Calculated properties

KZnHgAlS4 (C2) by PBEsol (remark: doubtful: the cell and its end members may not have kept one structure) => mixing energy relative to KHg2AlS4 and KZn2AlS4 in the I222 structure 7.291 meV atom⁻¹